| formula | space group | theory | remark | energy of mixing from TiCo2 and TiIr2 in the Fd-3m structure [meV/atom] |
|---|---|---|---|---|
| Ti2CoIr3 | R-3m | r2SCAN-L | doubtful: it includes the strain energy of another functional's geometry | -70.31 |
| TiCoIr intermetallic | Imma | vdW-DF2 | doubtful: it includes the strain energy of another functional's geometry | -61.67 |